Compound & Space group & Method & Result \\
\hline
Ca$_3$Mg$_7$Cu$_2$ & R$\bar{3}$m & r²SCAN & unscreened plasma energy of free electrons 4.86 eV; least unscreened plasma energy over polarisations 4.40 eV; lowest plasmon 10.14 eV; plasmonic quality −ε1/ε2 at 633 nm 2.3; sunlight absorbed by an opaque piece 19 %; daylight through a 10 nm film 45 % \\
Tl$_2$BaCaI$_6$ & R3 & r²SCAN+rVV10 & calculated least direct gap with spin-orbit coupling 3.32 eV \\
ScNiRh$_4$Ga$_2$ & P4/mmm & r²SCAN & bulk modulus 199 GPa \\
Y$_2$BC & C2/m & r²SCAN+rVV10 & mean Bader basin volume (Y) 20.9 Å³; mean Bader basin volume (B) 14.1 Å³; mean Bader basin volume (C) 18.2 Å³ \\